Simulation summary

At the DD-PBE0 on HSE06 geometries level, Al on Hf's site next to W on Hf's site in HfZrO4 (space group Pc) (polar orthorhombic phase, Hf and Zr in alternate (001) planes, charge -2, spin 3/2, about C1 symmetry, nucleus: Zr with 7 O at 2.05 to 2.29 Å, 3.42 Å from the atom with the most spin) (remark: hardly checked against measurements for such a metal; the isotropic part is numerically unsure by about 3 MHz; the isotropic part lacks core polarization) shows an isotropic hyperfine parameter a for zirconium-91 of -3.86 MHz.